Crystal  Case  Theory  Remark  Log10 of an upper bound on the rate constant in s⁻¹ (300 °C, in 100 Pa of N2)
the gas-phase reaction Al(N(CH3)2)2Cp → Al(N(CH3)2)(CH3N)Cp + CH3  -  a collision-limit estimate on PBE0-D3(BJ) with Lindemann falloff  not checked against measurements  -11.0
gas-phase reaction CH3C(NH)NH2 → NH2CNH + CH3  -  a collision-limit estimate on r2SCAN-D4//PBE0-D3(BJ) with Lindemann falloff  not checked against measurements  -12.6
gas-phase reaction Al(C2H5)2Cl → Al(C2H5)Cl + C2H5  -  a collision-limit estimate on ωB97M(2)//PBE0-D3(BJ) with Lindemann falloff  not checked against measurements  -9.6
gas-phase reaction Al(iPr-amd)Cl2 → Al(CH3)Cl2 + CH3CH(CH3)NCNCH(CH3)CH3  iPr-amd: N,N'-diisopropylacetamidinate  transition-state theory on r2SCAN-D4//PBE0-D3(BJ) with Lindemann falloff  the same calculation in ωB97M-V missed its lab check on main-group rates; the saddle lies below the separated products; a bond opens before this saddle, over an unknown barrier  -7.7
the gas-phase reaction Ru(dmbd)(CO)3 → Ru(dmbd)(CO)2 + CO  dmbd: 2,3-dimethylbutadiene  a collision-limit estimate on r2SCAN-D4//PBE0-D3(BJ) with Lindemann falloff  not checked against measurements  1.7
the gas-phase reaction CH3N(CH3)CH2CH2NCH2 → CH3N(CH2)CH3 + CH2NCH2  -  a collision-limit estimate on r2SCAN-D4//PBE0-D3(BJ) with Lindemann falloff  not checked against measurements  -2.1
the gas-phase reaction Ru(tmm)(CO)3 → Ru(CO)3 + tmm  tmm: trimethylenemethane  a collision-limit estimate on CCSD(T)//PBE0-D3(BJ) with Lindemann falloff  not checked against measurements; a species has a lower, rearranged form; the products need a change of spin  -20.7
the gas-phase reaction Co(iPr-amd)2 → Co(iPr-amd) + iPr-amd  iPr-amd: N,N'-diisopropylacetamidinate  a collision-limit estimate on ωB97M(2)//PBE0-D3(BJ) with Lindemann falloff  not checked against measurements  -16.3
gas-phase reaction cyclo[C(CH3)CH2CH2CH2CH2CH] → cyclo[C(CH3)CH2CH2CH2CHCH] + H  -  a collision-limit estimate on r2SCAN-D4//PBE0-D3(BJ) with Lindemann falloff  not checked against measurements  -12.0
the gas-phase reaction CH3C(CH3)O → CH3C(CH2)O + H  -  a collision-limit estimate on ωB97M-V//PBE0-D3(BJ) with Lindemann falloff  not checked against measurements  -19.7
the gas-phase reaction MoOF3 → MoF3 + O  -  a collision-limit estimate on ωB97M-V//PBE0-D3(BJ) with Lindemann falloff  not checked against measurements  -35.0
gas-phase reaction Ir(hfac)(CO)2 → Ir(CF3)(CO)2 + CF3C(O)CHCO  hfac: hexafluoroacetylacetonate  transition-state theory on r2SCAN-D4//PBE0-D3(BJ) with Lindemann falloff  the same calculation in ωB97M-V missed its lab check on main-group rates; the saddle lies below the separated products; a bond opens before this saddle, over an unknown barrier  -7.7